Calculated properties

Sc₃AlTa₄O₁₆ (1 1 0) surface (P-1) by r2SCAN -> surface formation energy 1.2 J m⁻²
ordered Hg₀.₅Zn₀.₅S (I-42d) by HSE06+D3 -> calculated bandgap energy 1.7 eV
ScHfCu (I4mm) by r2SCAN -> mean atomic volume 19 A^3/atom
Cs₅KTi₂O₇ (P2₁), temperature: 300 by r2SCAN -> LTC in the direction of easiest heat flow at 300 K from the phonon Boltzmann equation at the r2SCAN level 0.49 W/m·K, isotopically pure average lattice thermal conductivity at 300 K (r2SCAN, BTE) 0.47 W/m·K, relative weight of four-phonon processes in the scattering of heat-conducting phonons at 300 K (r2SCAN Boltzmann transport) 23.9 %, phonon mean free path at 50% cumulative lattice thermal conductivity at 300 K (BTE, r2SCAN) 7.2 nm, aa component of the lattice thermal conductivity tensor at 300 K (BTE with r2SCAN force constants) 0.49 W/m·K, lattice thermal cond. κ_latt ∥ b (T = 300 K, r2SCAN, Boltzmann eq.) 0.48 W/m·K